Calculated properties

| crystal | space group | system | functional | result |
|---|---|---|---|---|
| cubic Dy2O3 | - | point defect Co_i | r²SCAN | nearest-neighbor Co-O distance (charge state +4) 1.95 angstrom; nearest-neighbor Co-O distance (charge state +3) 2.01 angstrom; nearest-neighbor Co-O distance (charge state +2) 1.93 angstrom; nearest-neighbor Co-O distance (charge state +1) 2.24 angstrom; nearest-neighbor Co-O distance (charge state -1) 1.83 angstrom |
| ordered Hf0.5Zr0.5O2 | #2 | point defect Co_i, ordered phase of the alloy | HSE | nearest-neighbor Co-O distance (charge state +3) 1.81 angstrom; nearest-neighbor Co-O distance (charge state +2) 1.87 angstrom; nearest-neighbor Co-O distance (charge state +1) 2.00 angstrom; nearest-neighbor Co-O distance (charge state 0) 1.92 angstrom; nearest-neighbor Co-O distance (charge state -1) 1.87 angstrom |